First-principles data

With r2SCAN+rVV10 with HSE06 band edges, we obtain for a bilayer with ScOBr on top of SiH a CBM of ScOBr relative to SiH of -0.644 eV.